Calculated properties

Q: What does DFT-LDA give for zirconium oxide (ZrO2) in Pca2_1 (remark: doubtful: it includes the strain energy of another functional's geometry)?
A: The ΔHf is -3.82 eV atom⁻¹.
When ZrO2 (phase not stated) is measured, the formation enthalpy is -1097.5 kJ/mol, or -3.7915 eV/atom (single crystal, 298.15 K, combustion calorimetry).

Task: estimate the vdW-DF result for a 2D slab of 1T-TiSe2 in P-3m1 (1L) (remark: doubtful: it includes the strain energy of another functional's geometry).
Answer: ΔHf -1.07 eV atom⁻¹

Task: estimate the MACE-MPA-0 (machine-learned potential) result for Pb2STe in P3m1.
Answer: ΔHf -0.43 eV atom⁻¹

Q: What does PET-OMat-S (machine-learned potential) give for intermetallic Hf4AuZn in C2/m?
A: The ΔHf is -0.32 eV atom⁻¹.

Q: What does WC give for tantalum vanadium nitride (TaVN2) in Cm (remark: doubtful: it includes the strain energy of another functional's geometry)?
A: The ΔHf is -1.18 eV atom⁻¹.

Q: What does GGA-PBE give for Al3SbAs2 in Cmc2_1?
A: The ΔHf is -0.36 eV atom⁻¹.

Task: estimate the DFT-LDA result for a 2D slab of ZnGe2SiTe2 in R3m (1L) (remark: doubtful: it includes the strain energy of another functional's geometry).
Answer: ΔHf 0.12 eV atom⁻¹

Task: estimate the RPBE result for ordered In0.5Ga0.5N in I-42d (remark: doubtful: it includes the strain energy of another functional's geometry).
Answer: ΔHf -0.14 eV atom⁻¹